DFT results

(11-20)-oriented Pb3SSeTe surface (P3m1), 10.9 Å thick film by DFT (r2SCAN) → EA 3.87 eV
(11-20)-oriented GaScMgO4 surface (R3m), 4.9 Å thick film by DFT-PBE → EA 2.58 eV